Computed values

compound  space group  case  functional  electron affinity χ [eV]  expt.
Si3N4  -  (0001) film, about 7 Å thick, with As for the outermost N  DFT (LDA)  4.34  -
Al2AsSb  P3m1  (11-20) surface, 8.4 Å film  DFT (LDA)  4.08  -
monoclinic KO₃Cl(010)  -  film thickness 14.0 Å  DFT (r2SCAN)  1.26  -
InAlPAs(11-20)  No. 160  film thickness 10.3 Å  DFT-PBE  4.24  -
beta-GaSe  P63/mmc  sheet, 1 layer  DFT (r2SCAN)  3.60  GaSe (phase not stated): electron affinity 3.35 eV
In₂AlP₂As(11-20)  No. 156  film thickness 6.2 Å  DFT-PBE  4.63  -
B2NP  R3m  (11-20) surface, 5.8 Å film  DFT-PBEsol  4.27  -
SrTaNO2  Pmc21  (010) surface, 11.5 Å film  DFT-PBE  3.65  -
SrMg₂N₂(11-20)  No. 164  film thickness 7.3 Å  PBE+D3(BJ)  2.10  -
lithium aluminum disulfide(11-20)  No. 160  film thickness 7.5 Å  DFT-PBEsol  3.62  -
Na2HCl  -  (11-20) film, about 7 Å thick ({110} on the underlying cubic axes)  DFT-PBEsol  1.46  -
TiGaCl₆  No. 146  two-dimensional structure, thickness of 2 layers  rVV10  5.37  -